With transition-state theory on optB88-vdW//r2SCAN+rVV10 (no better than guessing on published processes), we obtain for the initial uptake of tetrakis(tert-butoxo)hafnium after the inhibitor (dimethylamino)trimethylsilane (100 Pa; a layer with a one-molecule gap in each cell wherever it stays) on bare Cu(111) versus amorphous SiO2 with 4.1 OH per nm² (precursor at 10 Pa) (remark: r2SCAN+rVV10 missed its lab check on sticking probabilities; first steps on ideal surfaces, not a film's selectivity; one patch of a glass that a learned potential made; the slab has a lower form; this approach missed its lab check on selectivity; uptake on SiO2 may be too high) a log10 of the uptake rate on Cu(111) over that on SiO2 (150 °C) of 1.5.